Mn2IrCo (C2/m) / LDA (remark: not the ground state) / density of states within about 0.2 eV of the Fermi level: 1.579 states/eV per atom / mean Fermi velocity: 2.746 10⁵ m/s / largest spin moment on one atom: 0.003 μB
KSbO2S (P4mm), +4.5% shear strain between [001] and [110] / PBE / mean distance to the nearest neighbour: 2.237 Å / shortest distance from K to its first shell of neighbours: 2.756 Å / longest distance from K to its first shell of neighbours: 2.827 Å